crystal, symmetry, case, theory, result
Ca2Pd3AgAs4, P-4m2, "Au substituting for Ag, 1 in 4", HISS, DOS within ~0.4 eV of E_F 0.279 states/eV per atom
CoZr₂, "I4/mcm, no. 140", "Sc_Zr, 1/16 substitution", HISS, DOS within ~0.4 eV of E_F 0.676 states/eV per atom
Li5Tl2, R-3m, "Cd substituting for Tl, 1 in 8", WC, DOS within ~0.4 eV of E_F 0.355 states/eV per atom
SrCa2Zn9, C2/m, "Ta substituting for Ca, 1 in 6", DFT (PBEsol), DOS within ~0.4 eV of E_F 0.475 states/eV per atom
Rh6NiAl5, Cmmm, "In substituting for Al (site 1 of 3), 1 in 15", DFT (r2SCAN), DOS within ~0.4 eV of E_F 0.324 states/eV per atom; spin polarisation in the vicinity of the Fermi level -37.70 %; total spin moment m_s of the cell 4.719 μB; highest spin moment of any atom 1.066 μB
Pd₈MgCa₃, "R3m, no. 160", "Hf_Ca (next to 3 Ca, 1 Mg and 12 Pd), 1/12 substitution", mBEEF, DOS within ~0.4 eV of E_F 0.582 states/eV per atom
Au₃Pd₄Y, "Pmma, no. 51", -, DFT (PBEsol), DOS within ~0.4 eV of E_F 0.352 states/eV per atom
WTaC, "P3̄m1, no. 164", -, DFT (r2SCAN), DOS within ~0.4 eV of E_F 0.336 states/eV per atom